Computed values

Q: What does r2SCAN give for LaZr₂Ag (P4mm, tetragonal)?
A: The ρλ along the worst axis is 23.0 ×10⁻¹⁶ Ω m².

Q: What does r2SCAN give for LaRh₃Sb (Cmcm, orthorhombic)?
A: The ρλ along the worst axis is 29.0 ×10⁻¹⁶ Ω m².

Task: estimate the r2SCAN result for CoPt₃Cu₂ (Cmmm, orthorhombic).
Answer: ρλ along the worst axis 20.4 ×10⁻¹⁶ Ω m²

Task: estimate the r2SCAN result for YSc₂Mg₃ (P4/mmm, tetragonal).
Answer: ρλ along the worst axis 16.9 ×10⁻¹⁶ Ω m² and spin polarization of the current -1 %

Q: What does r2SCAN give for Sc5As2S (Pnma)?
A: The ρλ along the worst axis is 45.8 ×10⁻¹⁶ Ω m².

Task: estimate the r2SCAN result for YMnRuC2 (I-4m2).
Answer: ρλ along the worst axis 23.4 ×10⁻¹⁶ Ω m² and spin polarization of the current 9 %

Q: What does r2SCAN give for Zr₆CuSe₂ (P-62m, hexagonal)?
A: The ρλ along the worst axis is 60.1 ×10⁻¹⁶ Ω m².

Q: What does r2SCAN give for Ba₂GaSi (P2₁/m, monoclinic)?
A: The ρλ along the worst axis is 163 ×10⁻¹⁶ Ω m² and the spin polarization of the current is 22 %.

Q: What does r2SCAN+rVV10 give for Ba2AuGaN (P21/m)?
A: The ρλ along the worst axis is 91.9 ×10⁻¹⁶ Ω m².

Task: estimate the r2SCAN result for ScIr6Al5 (Immm).
Answer: ρλ along the worst axis 34.3 ×10⁻¹⁶ Ω m²

Q: What does r2SCAN give for Co₂Zn₂B (P4/mbm, tetragonal)?
A: The ρλ along the worst axis is 105 ×10⁻¹⁶ Ω m².

Q: What does r2SCAN give for CrCoIr₆ (P-6m2, hexagonal)?
A: The ρλ along the worst axis is 8.21 ×10⁻¹⁶ Ω m² and the spin polarization of the current is -34 %.

Q: What does r2SCAN give for ZrPtAu (I4mm, tetragonal)?
A: The ρλ along the worst axis is 16.3 ×10⁻¹⁶ Ω m².

Q: What does r2SCAN give for Sc₄SnSiN (Cmcm, orthorhombic)?
A: The ρλ along the worst axis is 28.1 ×10⁻¹⁶ Ω m² and the spin polarization of the current is 26 %.

Q: What does r2SCAN give for Hf2RuB2 (P4/mbm)?
A: The ρλ along the worst axis is 37.6 ×10⁻¹⁶ Ω m² and the spin polarization of the current is 41 %.

Q: What does r2SCAN give for CoNi₁₂Rh₃ (P4/mmm, tetragonal)?
A: The ρλ along the worst axis is 8.28 ×10⁻¹⁶ Ω m² and the spin polarization of the current is 26 %.

Task: estimate the r2SCAN+rVV10 result for La₂IrBr (R-3m, rhombohedral).
Answer: ρλ along the worst axis 147 ×10⁻¹⁶ Ω m²

Task: estimate the r2SCAN result for Pt₂GeSi₂ (P2₁/m, monoclinic).
Answer: ρλ along the worst axis 29.7 ×10⁻¹⁶ Ω m²

Task: estimate the r2SCAN result for BaGaSn (P3m1, trigonal).
Answer: ρλ along the worst axis 29.3 ×10⁻¹⁶ Ω m²

Task: estimate the r2SCAN result for Y₂Ni₁₂P₇ (P-3, trigonal).
Answer: ρλ along the worst axis 33.1 ×10⁻¹⁶ Ω m²

Q: What does r2SCAN give for Ti₆FeCo₅ (Cmmm, orthorhombic)?
A: The ρλ along the worst axis is 12.6 ×10⁻¹⁶ Ω m² and the spin polarization of the current is 47 %.

Task: estimate the r2SCAN+rVV10 result for Sc₅SnBi₄ (I4/m, tetragonal).
Answer: ρλ along the worst axis 34.8 ×10⁻¹⁶ Ω m²

Q: What does r2SCAN give for V₃WIr₄ (Cmmm, orthorhombic)?
A: The ρλ along the worst axis is 14.6 ×10⁻¹⁶ Ω m² and the spin polarization of the current is 8 %.

Task: estimate the r2SCAN result for MnCu3Au4 (Pmma).
Answer: ρλ along the worst axis 13.3 ×10⁻¹⁶ Ω m² and spin polarization of the current 49 %

Q: What does r2SCAN give for Er₂MnC₄ (P-1, triclinic)?
A: The ρλ along the worst axis is 45.2 ×10⁻¹⁶ Ω m².

Task: estimate the r2SCAN result for HfTi₂Ni₃PdAs₄ (Pm, monoclinic).
Answer: ρλ along the worst axis 172 ×10⁻¹⁶ Ω m²

Q: What does r2SCAN+rVV10 give for ThBiSb (P4/nmm)?
A: The ρλ along the worst axis is 39.8 ×10⁻¹⁶ Ω m².

Task: estimate the r2SCAN result for VFe4 (P42/m).
Answer: ρλ along the worst axis 16.4 ×10⁻¹⁶ Ω m² and spin polarization of the current -18 %

Q: What does r2SCAN+rVV10 give for CaLa5Te6 (C2/m)?
A: The ρλ along the worst axis is 24.8 ×10⁻¹⁶ Ω m².

Task: estimate the r2SCAN result for Y₂ScGa₉ (P4/mmm, tetragonal).
Answer: ρλ along the worst axis 11.1 ×10⁻¹⁶ Ω m²

Task: estimate the r2SCAN result for Y₂Mn₂Ge₂C (C2/m, monoclinic).
Answer: ρλ along the worst axis 131 ×10⁻¹⁶ Ω m²

Task: estimate the r2SCAN result for Nb6VNi (I4/mmm).
Answer: ρλ along the worst axis 19.7 ×10⁻¹⁶ Ω m²